diamond cubic Si (Fd-3m), Au on Si's site next to Sn on Si's site, charge +1, spin 1, about C3v symmetry, nucleus: Si with 4 Si at 2.34 to 2.36 Å, 3.91 Å from the atom with the most spin, mean of 6 alike / HSE06 hybrid DFT (remark: the ground state is unsure; the isotropic part lacks core polarization) / ²⁹Si A-tensor principal component of least magnitude -0.60 MHz / intermediate-magnitude principal value of the ²⁹Si hyperfine tensor -0.86 MHz / largest-magnitude principal value of the ²⁹Si hyperfine tensor -6.87 MHz